We ran r2SCAN meta-GGA on VCr2Mn in I4/mmm and found that its average imaginary part of the interband relative permittivity (800–2500 nm) is 22.

When LaRhTl in P-62m is calculated with r2SCAN meta-GGA, the average imaginary part of the interband relative permittivity (800–2500 nm) is 38.

We ran r2SCAN meta-GGA on Ti₄InC₂As in P-6m2, no. 187 and found that its average imaginary part of the interband relative permittivity (800–2500 nm) is 26.

When Ti₃In₂Al in P4/mmm, no. 123 is calculated with r2SCAN meta-GGA, the average imaginary part of the interband relative permittivity (800–2500 nm) is 33.

When CaSc4Sb5 in Immm is calculated with r2SCAN+rVV10, the average imaginary part of the interband relative permittivity (800–2500 nm) is 16.

We ran r2SCAN meta-GGA on Rh₅Ge₂Si in Pbam, no. 55 and found that its average imaginary part of the interband relative permittivity (800–2500 nm) is 37.

When LaYSn₆ in P4/mmm, no. 123 is calculated with r2SCAN meta-GGA, the average imaginary part of the interband relative permittivity (800–2500 nm) is 45.

When Sc₄Pd₂PtAg in R-3m, no. 166 is calculated with r2SCAN meta-GGA, the average imaginary part of the interband relative permittivity (800–2500 nm) is 22.

We ran r2SCAN meta-GGA on ScMg₂Pt₉ in P4/mmm, no. 123 and found that its average imaginary part of the interband relative permittivity (800–2500 nm) is 33.

We ran r2SCAN meta-GGA on La₂Pt₃AlGe₄ in P-4m2, no. 115 and found that its average imaginary part of the interband relative permittivity (800–2500 nm) is 25.

We ran r2SCAN+rVV10 on Y₈Si₃PTe₃ in R-3m, no. 166 and found that its average imaginary part of the interband relative permittivity (800–2500 nm) is 10.

We ran r2SCAN meta-GGA on Ti2Nb2VB6 in Cmmm and found that its average imaginary part of the interband relative permittivity (800–2500 nm) is 39.

When RhSe4 in P21/c is calculated with r2SCAN+rVV10, the average imaginary part of the interband relative permittivity (800–2500 nm) is 11.

We ran r2SCAN meta-GGA on Ho₃Ag₄Sn₄ in Immm, no. 71 and found that its average imaginary part of the interband relative permittivity (800–2500 nm) is 20.

We ran r2SCAN meta-GGA on Y₂Ni₃GaGe₄ in P-4m2, no. 115 and found that its average imaginary part of the interband relative permittivity (800–2500 nm) is 24.

We ran r2SCAN meta-GGA on Nb₄Ga₂CN in P-3m1, no. 164 and found that its average imaginary part of the interband relative permittivity (800–2500 nm) is 31.

We ran r2SCAN meta-GGA on Mg5Ga6 in Cmmm and found that its average imaginary part of the interband relative permittivity (800–2500 nm) is 24.

When Ba₂Au₁₅Sn₂ in R-3m, no. 166 is calculated with r2SCAN meta-GGA, the average imaginary part of the interband relative permittivity (800–2500 nm) is 45.

We ran r2SCAN meta-GGA on Ti₃W₃B₄ in Amm2, no. 38 and found that its average imaginary part of the interband relative permittivity (800–2500 nm) is 31.

When HfMn₃B₂ in P6/mmm, no. 191 is calculated with r2SCAN meta-GGA, the average imaginary part of the interband relative permittivity (800–2500 nm) is 31.

When Ca₂Rh₅GaGe₂ in P4/mbm, no. 127 is calculated with r2SCAN meta-GGA, the average imaginary part of the interband relative permittivity (800–2500 nm) is 31.

We ran r2SCAN meta-GGA on SrIrAs in I4₁md, no. 109 and found that its average imaginary part of the interband relative permittivity (800–2500 nm) is 33.

When Ti₈Al₄CN₃ in P-3m1, no. 164 is calculated with r2SCAN meta-GGA, the average imaginary part of the interband relative permittivity (800–2500 nm) is 27.

When Sc₂TaWC₄ in P2/m, no. 10 is calculated with r2SCAN meta-GGA, the average imaginary part of the interband relative permittivity (800–2500 nm) is 11.

When Ba₂Mg₄Sn₃Sb in P-4m2, no. 115 is calculated with r2SCAN meta-GGA, the average imaginary part of the interband relative permittivity (800–2500 nm) is 7.3.

When TiIrPdGa in I-4m2 is calculated with r2SCAN meta-GGA, the average imaginary part of the interband relative permittivity (800–2500 nm) is 33.

When Pd3AgHg2 in Cmmm is calculated with r2SCAN meta-GGA, the average imaginary part of the interband relative permittivity (800–2500 nm) is 20.

We ran r2SCAN meta-GGA on TiNbNiAu in P4mm, no. 99 and found that its average imaginary part of the interband relative permittivity (800–2500 nm) is 30.

We ran r2SCAN meta-GGA on HfPd₂Au₂ in C2/m, no. 12 and found that its average imaginary part of the interband relative permittivity (800–2500 nm) is 26.

We ran r2SCAN meta-GGA on AgAu₃Ga₂ in C2/c, no. 15 and found that its average imaginary part of the interband relative permittivity (800–2500 nm) is 47.

When Pt₁₂Sn₃Bi in P4/mmm, no. 123 is calculated with r2SCAN meta-GGA, the average imaginary part of the interband relative permittivity (800–2500 nm) is 20.

We ran r2SCAN meta-GGA on La₂YRhPd₂Sn₃ in Amm2, no. 38 and found that its average imaginary part of the interband relative permittivity (800–2500 nm) is 20.